With DFT-LDA, we obtain for the wurtzite AlP(11-20) surface (slab thickness = 11.6 Å) a calculated direct band gap of 1.813 eV. Experimentally, bulk AlP (zincblende, F-43m) has a smallest direct gap of 3.63 eV (4 K, optical). Calculations on orthorhombic Ca₅F₂N₄Nb [Amm2] with optPBE-vdW yield an electronic DOS in a window of about ±0.4 eV centered on the Fermi energy of 0.201 states/eV per atom. Calculations on Sr_Ba (site 3 of 3) in orthorhombic Ba₅Pd₂Sn [Fmmm] (substituted fraction x = 1/20) with DFT (PBEsol) yield a substitution energy E_sub of -0.1 eV. With PET-MAD-S 1.6 (machine-learned potential), we obtain for hexagonal Al₅CuY₃ [P-62m] a bulk elastic modulus of 72 GPa. With r2SCAN meta-GGA, we obtain for the (100) surface of Sr2CuGe2O7 [P-421m] (12.4 Å film) an average nearest-neighbor distance ⟨dNN⟩ of 1.883 Å, a film thickness t from the outermost nuclear positions of 10.54 Å and a closest atom–atom distance of 1.707 Å. Calculations on trigonal CHf₆N [P-31c] with SevenNet-0 (machine-learned potential) yield an E_f of -0.8 eV per atom. Calculations on V_Sb⁰ (site 1 of 2) in orthorhombic ordered AlAs₀.₂Sb₀.₈ [Imm2] (50-atom supercell) with HSE06 hybrid DFT yield a calculated largest eigenvalue gap in the neighborhood of the Fermi level of 0.402 eV, a calculated gap between the highest occupied and lowest unoccupied levels of 0.380 eV, a total spin moment per cell of 1 Bohr magnetons and a largest atomic spin magnetic moment of 0.089 Bohr magnetons. With r2SCAN-L, we obtain for A15 Mo3Ge [Pm-3n] an electronic DOS in a window of about ±0.4 eV centered on the Fermi energy of 0.513 states/eV per atom. With HSE06 hybrid DFT, we obtain for tetragonal Al₂BaSn₂ [P4/nmm] an electronic DOS in a window of about ±0.4 eV centered on the Fermi energy of 0.296 states/eV per atom. Calculations on orthorhombic Ni₄Si₄Ti₃ [Immm] with r2SCAN meta-GGA yield a cell parameter a of 3.707 Å, a b lattice parameter of 6.270 Å, a cell parameter along the c axis of 12.12 Å, a crystallographic density Dx of 5.788 g/cc, an average nearest-neighbor distance ⟨dNN⟩ of 2.363 Å and an average distance between Ti and its 6 nearest neighbours of 2.670 Å. Calculations on N substituting for O (next to 2 Cu and 2 Mg) in MgCu2O4 [Imma] (12.5% N) with DFT (PBEsol) (remark: doubtful) yield an electronic DOS in a window of about ±0.4 eV centered on the Fermi energy of 0.667 states/eV per atom, a total spin moment per cell of 2.169 Bohr magnetons and a largest atomic spin magnetic moment of 0.745 Bohr magnetons. Calculations on MoBr2Cl2 [C2/m] with rVV10 yield an energy of mixing ΔE_mix (reference states: MoBr₄ and MoCl₄, both in space group C2/m) of -8.787 meV atom⁻¹ and a Voigt-Reuss-Hill Poisson ratio ν_VRH of 0.308.